[r²SCAN+rVV10] tetragonal ZrO2 in P42/nmc with Si on 6.25% of cation sites, dopants filling adjacent cation planes in sequence, normal to c of the polar phase, stress-free, Zr30Si2O64 cell: mean qB(Si) = 3.31 e, mean qB(Zr) = 2.70 e, mean qB(O) = -1.37 e
[r²SCAN+rVV10] Si-doped m-Hf0.5Zr0.5O2 (P21/c), 6.25 cat% Si, clamped to the polar phase's (001) plane at 0% biaxial strain, in its own lowest orientation, one quasi-random Hf15Zr15Si2O64 cell (remark: the monoclinic phase is strongly distorted): mean qB(Si) = 3.30 e, mean qB(Hf) = 2.72 e, mean qB(Zr) = 2.69 e, mean qB(O) = -1.37 e
[r²SCAN+rVV10] tetragonal (P42/nmc) HfO2 with Si on 6.25% of the cation sites, clamped to the polar phase's (111) plane at +1% biaxial strain, in its own lowest orientation, one quasi-random Hf30Si2O64 cell (remark: the tetragonal cell is distorted, and is tetragonal only on average): mean qB(Si) = 3.31 e, mean qB(Hf) = 2.73 e, mean qB(O) = -1.39 e